compound  symmetry  theory  result
MgZnTh2N4  Pmc21  HSE  calculated smallest valence-to-conduction band separation at the same k-point 1.52 eV
Ba6Sn2Bi  P-62m  r²SCAN  atomic volume 45 Å³/atom